Within r²SCAN+rVV10, one Kr atom in HfO2 in non-crystalline form (transition state at a single cell's bottleneck: centre to nearest atom of the empty glass 1.18 Å, shortest guest–glass separation Kr···O 2.43 Å) (remark: a learned potential made the glass; bonds of the glass change; the gas only turns or shifts at the saddle; the barrier is only a lower bound for its path; a lower path may be missing) is found to have a Bader atomic charge Q(Kr) of 0.02 e, a maximum host-atom displacement of 2.03 Å and an energy cost of deforming the glass of 4.11 eV.
Interstitial Pt in MgO (Fm-3m) was studied in r2SCAN, where its minimum Pt–O interatomic distance in charge state +2 equals 1.94 Å, its minimum Pt–O interatomic distance in charge state +1 equals 1.97 Å and its minimum Pt–O interatomic distance in charge state 0 equals 1.96 Å.
Within LAK on r²SCAN geometries, an In atom (with a share of the trapped electrons; neighbours O at 2.02, 2.23, 2.50 and 2.57 Å; H at 2.39 Å; nearest metal Zn at 2.46 Å; 1.86 Å from the defect) at an O vacancy holding one H (charge -1; as H on metal; the missing O was bonded to 1 In, 1 Ga and 2 Zn; nearest metals In at 1.9 Å, Ga at 1.9 Å, Zn at 2.4 Å, Zn at 2.4 Å and Zn at 3.4 Å) in amorphous In-Ga-Zn-O (In:Ga:Zn = 2:1:3) (remark: such values missed their lab check, which had only other elements; a learned potential made the glass; it may ionize in a larger cell; metals trap two of the electrons, and in HSE06 such forms are almost never as stable as charge +1) is found to have an indium-115 quadrupolar coupling C_Q of -571 MHz and an EFG asymmetry parameter η of 0.46.
The Cl_O–O_i center in monoclinic zirconia (P21/c, monoclinic) (most favourable atomic arrangement for each defect charge) was studied in r2SCAN (remark: not checked against measurements), where its relaxation volume at charge -1, Fermi level at the top of the valence band equals 9.1 Å³, its trace of the relaxation volume tensor for q = -1, E_F at the CBM equals 8.9 Å³, its biaxial strain coefficient of the formation energy ((001) plane, tensile strain positive) in charge state -1, Fermi energy at the valence-band maximum equals -112 meV/% and its strain coefficient of the formation energy for uniaxial stress along [100], tension positive, charge state q = -1, E_F = VBM equals -31 meV/%.
Within r²SCAN+rVV10, TiBr4 adsorbed on methylated a-SiO2 representing SiOCH, with surface densities of 2.8 nm⁻² for Si-CH3 and 1.4 nm⁻² for OH (A = 1.45 nm² per cell) (remark: one patch of a glass that a learned potential made; the slab may have a lower form) is found to have a d_min(Ti_molecule–O_surface) of 2.30 Å, a maximum adsorption-induced Ti–Br bond stretching in the molecule of 4 % and a net Bader charge of the adsorbed molecule of 0.01 e.
niobium-doped In2O3 (Ia-3) containing 9.5×10²⁰ cm⁻³ of substitutional Nb_In (3.12% of that sublattice) (ordered array of neutral impurities, 6 nearest-neighbor O, pure host's r2SCAN lattice, local symmetry 2, spin-orbit coupling neglected) was studied in LAK on r²SCAN geometries (remark: not checked against measurements; another form is close in energy, and other methods may prefer it), where its dopant scattering strength for electrons 1.21 eV from the band edge at scattering vector 0.62 Å⁻¹, as rms matrix element times cell volume equals 36 eV Å³.
Within r²SCAN+rVV10, w-Al0.75Sc0.25N:(Mg,O) with Mg substituting 2.08% of cations and O substituting 2.08% of anions (unstressed single-domain crystal, disorder represented by a single Al35Sc12MgN47O quasirandom cell) (remark: not checked against measurements) is found to have an elastic stiffness C11 of 326 GPa, an elastic stiffness C12 of 147 GPa, an elastic stiffness C13 of 130 GPa, an elastic stiffness C33 of 242 GPa and an elastic stiffness C44 of 104 GPa.
As_Mo in 2H-molybdenum ditelluride (P63/mmc, hexagonal) was studied in DD-RSH-CAM (remark: this method missed its lab check), where its highest stable charge state equals 1 e.
Within HSE06 on r²SCAN geometries (VASP), S_Si at the (4,1) SF on (0001) in hexagonal silicon carbide (P63mc, hexagonal) (4H polytype, Zhdanov notation read towards the Si face, charge state 0) (remark: not checked against measurements; a lower structure may be missing) is found to have a segregation energy at the site closest to the fault plane (relative to the bulk cubic site, negative if bound) of -0.094 eV.
Within r²SCAN+rVV10 + spin-orbit coupling, CH on S's site in free-standing monolayer 1T-SnS2 (remark: such values missed their lab check) is found to have an E(2+/+) - E_VBM of -0.27 eV, an E_CBM - E(2+/+) of 2.23 eV, a CTL (+2/+1) w.r.t. vacuum of -7.38 eV, an E(+/-) - E_VBM of 0.78 eV, an E_CBM - E(+/-) of 1.17 eV and a CTL (+1/-1) w.r.t. vacuum of -6.33 eV.
Within HSE06 on r²SCAN+rVV10 geometries, a 5-layer stack of BN in Ab Bc Cb Bc Cb stacking (sites labeled bottom to top, uppercase for anions and lowercase for cations) (remark: not checked against measurements) is found to have an E_CBM(M) − E_vac (top side) of -1.048 eV, a CBM weight on layer 1 from the bottom of 6 %, a CBM weight on layer 2 from the bottom of 23 %, a CBM weight on layer 3 from the bottom of 39 %, a CBM weight on layer 4 from the bottom of 25 % and a CBM weight on layer 5 from the bottom of 6 %.
Within ωB97M-V//ωB97X-D3(BJ), the gas-phase dissociation AlMe2(iPr)⁺ → AlMe(iPr) + CH3⁺ (remark: not checked against measurements) is found to have a ΔE of dissociation at 0 K of 5.45 eV.
An isolated [100] nanowire with a diameter of 1.26 nm, made of cubic molybdenum (Im-3m, cubic) (25 atoms per period) was studied in r2SCAN (remark: not checked against measurements), where its excess energy with respect to bulk at 0 K equals 1.012 eV per atom and its effective surface energy γ_eff at 0 K (excess energy per nominal area) equals 3.25 J/m².
The reaction O-H* + Mo(PhEt)2 → O-Mo(PhEt)(PhEt·H)* (Mo(PhEt)2 = bis(ethylbenzene)molybdenum) at a full inhibitor layer of aniline (bound by aniline + OH* → C6H6N* + H2O; 4.5 per nm²) on amorphous Al2O3 with 7.2 OH/nm² (1.11 nm² periodic slab, gas held at 10 Pa) was studied in transition-state theory on rev-vdW-DF2//r²SCAN+rVV10 (remark: not checked against measurements; a structure isn't fully relaxed; a surface atom is drawn up, over an unknown barrier; crowded by its periodic images; from a constrained structure, not a true saddle; one patch of a glass that a learned potential made; the slab has a lower form; with estimated vibrations), where its log10 k_fwd (k_fwd in s⁻¹, adsorbed reactant) at 250 °C equals -78.9.
Within r²SCAN-D4//ωB97X-D3(BJ), the gas-phase dissociation Rh(OH) → Rh + OH (remark: not checked against measurements; a ground state's spin is unsure; an atom's spin-orbit lowering may be too small) is found to have a bond dissociation energy (BDE) at 0 K of 3.05 eV.
Within transition-state theory on rev-vdW-DF2//r²SCAN+rVV10, the reaction (O)2GaEt* + H2O → (O)2Ga(OH)* + C2H6 (co-reactant's ligand exchange; following O-H* + GaEt3 → O-GaEt2* + C2H6 and then O-H* + O-GaEt2* → (O)2GaEt* + C2H6; the grafted Ga is bonded to two O and two OH of the surface) on hydroxylated β-Ga2O3(010) with 5.8 terminal and 5.8 bridging OH/nm² (A = 1.37 nm² per surface cell) (remark: r2SCAN+rVV10 missed its lab check on barriers; a higher saddle may lie on the way; the barrier may be largely the molecule's release from another site) is found to have a lg(r/s⁻¹) per free surface site, gas → TS, 1 Torr, 200 °C of -2.6, a lg(r/s⁻¹) per free surface site, gas → TS, 1 Torr, 300 °C of -1.9, a lg(r/s⁻¹) per free surface site, gas → TS, 1 Torr, 400 °C of -1.4, a log10(k/s⁻¹) from the adsorbed state at 100 °C of -4.6, a log10(k/s⁻¹) from the adsorbed state at 200 °C of -1.0 and a log10(k/s⁻¹) from the adsorbed state at 300 °C of 1.4.
AlCNb2 MAX phase (relaxed using the r2SCAN functional) was studied in LAK, where its average Fermi velocity equals 6.31 ×10⁵ m/s.
Interstitial H next to interstitial H in Cu2O (Pn-3m) (charge 0) was studied in r2SCAN, where its q_Bader(O) for one atom 1.5 Å from the defect center equals -1.19 e, its q_Bader(Cu) for one atom 1.5 Å from the defect center equals 0.34 e, its q_Bader(Cu) for one atom 1.7 Å from the defect center equals 0.45 e, its q_Bader(Cu) for one atom 2.0 Å from the defect center equals 0.59 e, its q_Bader(Cu) averaged over 2 atoms 3.2 Å from the defect center equals 0.54 e and its q_Bader(Cu) for one atom 3.3 Å from the defect center equals 0.57 e.
Within HSE06 ΔSCF on r²SCAN geometries, P_N in beta-silicon nitride (charge +2, on the N site with 3 Si at 1.73 Å, atom: N with 1 P at 1.85 Å and 3 Si at 1.92 Å, 1.8 Å from the defect) (remark: such values missed their lab check) is found to have a N 1s core-level shift relative to the same site in the perfect crystal of 3.32 eV and a N 1s core-level binding energy shift relative to the average over N sites in the perfect crystal of 3.02 eV.
An O atom (bonded to 2 In and 2 Zn; to 2 In and 1 Zn without the defect; 2.51 Å from the defect) at interstitial H (charge -1; as H on metal; nearest metals Zn at 1.7 Å, In at 2.0 Å, Zn at 2.1 Å, Ga at 2.7 Å and Ga at 3.4 Å) in a-InGaZnO4 (cooling rate 270 K/ps) was studied in HSE06 on r²SCAN geometries (remark: such values missed their lab check; a learned potential made the glass; usually not the lowest form at this charge), where its ¹⁷O NMR quadrupolar coupling parameter C_Q equals 2.62 MHz.
Within HSE06, wurtzite AlN with Sc on 50% of the cation sites, with the dopants filling whole columns along c (stress-free, Al24Sc24N48 cell, single domain) (remark: uncertain, as one strain is very soft) is found to have a piezoelectric modulus d31 of -28.3 pm/V and a piezoelectric modulus d15 of -1.3 pm/V.
Within harmonic transition-state theory on RPBE//rev-vdW-DF2, cyclo[CH(CH2CH3)CH2CH2CH2CH2]* + * → cyclo[C(CH2CH3)CH2CH2CH2CH2]* + H* over Rh(111) is found to have a log10 k_b (s⁻¹ per site, unit coverages) at 300 °C of 6.5 and a reactive sticking coefficient at 300 °C (log10) of -18.5.
wurtzite AlN with Ca on 16.7% of the cation sites and Hf on 16.7% of the cation sites ((0001) film at +1% biaxial strain, one quasi-random Al32Ca8Hf8N48 cell, single domain) was studied in r²SCAN+rVV10 (remark: not checked against measurements), where its piezoelectric tensor element e33 equals 1.97 C/m², its piezoelectric tensor element e31 equals -0.64 C/m², its piezoelectric tensor element e15 equals -0.25 C/m² and its e31,f equals -1.72 C/m².
Within PBEsol, Sr2TiO4 in the Ruddlesden-Popper structure ((001) film at +3% biaxial strain, space group Aea2, the ideal Ruddlesden-Popper cell's axes a ≤ b) (remark: not checked against measurements; functionals give different space groups) is found to have a unit-cell dimension a of 3.988 Å, a unit-cell edge length b of 3.988 Å, a unit-cell dimension c of 12.234 Å, a formula unit volume V_fu of 97.29 Å³ and a ⟨B–X–B⟩ angle (B = octahedral cation, X = bridging anion) of 174.9 deg.
Within PBE0-D3(BJ), the gas-phase reaction TeH(SMe) → TeH + SMe is found to have an initial-state Te-S bond length for the ligand that is lost of 2.366 Å, a summed Wiberg-Mayer bond order to the departing ligand of 1.01, a relaxed force constant of the bond that breaks of 209 N/m, a total Bader charge of the departing ligand in the reactant complex of -0.25 e and a vertical electronic dissociation energy (unrelaxed fragments) of 241 kJ mol⁻¹.
Within ωB97M-V/SMD//B3LYP-D4 with 12 explicit outer waters, aqueous [Zn(C5H7O2)(H2O)4]⁺ (octahedral, singlet, ligand bound by 2 carbonyl O; ligand, in any protonation state: acetylacetonate) is found to have a total IAO charge of the explicit outer hydration shell of 0.23 e.
Within r²SCAN+rVV10, HBr on unpassivated AlN(10-10) (adsorbed without dissociation, 1.08/nm²) (remark: not checked against measurements; at best metastable, as a reacted form is lower in r2SCAN+rVV10) is found to have an E_slab+ads − E_slab − E_ads,free of -0.76 eV.
The reaction AlEt3 → AlEt2* + Et* (AlEt3 = triethylaluminium) on bare Ru(0001) surface (1.01 nm² periodic slab, gas held at 10 Pa) was studied in transition-state theory on r²SCAN+rVV10 (remark: this method missed its lab check on sticking probabilities; an upper limit; no saddle was found), where its log10 of the probability of reaction per gas-surface collision at 250 °C equals 0.0.
HfO2:Ce (Pca2₁, Ce on 6.25% of cation sites) ((001) film, in-plane biaxial strain -2%, a single quasi-random Hf30Ce2O64 configuration) was studied in r²SCAN+rVV10 (remark: not checked against measurements), where its one third of the trace of the static dielectric tensor at fixed strain equals 20.7, its ε_⊥ (static, normal to the film plane, fixed strain) equals 22.1, its tr(ε_∞)/3 equals 4.89, its static dielectric constant for E ∥ a (long axis), clamped cell equals 18.4, its static dielectric constant along b at fixed strain equals 21.7 and its low-frequency dielectric constant along [001], the polar axis, at constant strain equals 22.1.
Ga on Si's site next to In on Si's site in diamond cubic Si (Fd-3m) (charge -1, spin 1/2, about C3v symmetry, nucleus: Si with 3 Si at 2.34 to 2.35 Å and 1 Ga at 2.37 Å, 2.37 Å from the atom with the most spin, mean of 3 alike) was studied in DD-PBE0 on HSE06 geometries (remark: rough, as it's sensitive to the k-mesh; the isotropic part lacks core polarization), where its isotropic ²⁹Si hyperfine parameter A_iso equals -1.28 MHz and its anisotropic ²⁹Si hyperfine constant b (A∥ = a + 2b) equals -2.41 MHz.
the fragmentation of gaseous GeCl3(NSi2H6) into GeCl3 and NSi2H6⁻ upon electron capture was studied in r²SCAN-D4//ωB97X-D3(BJ) (remark: not checked against measurements), where its thermochemical reaction threshold ΔE(0 K) equals 0.64 eV.
phenol adsorbed on bare TiN(100) (adsorbed without dissociation, 0.86/nm²) was studied in r²SCAN+rVV10, where its shortest O-Ti bond length between adsorbate and surface equals 2.42 Å, its shortest donor-H-to-acceptor distance in O-H···N hydrogen bonds from the adsorbate equals 2.07 Å and its largest change in O-H bond length on adsorption equals 0.021 Å.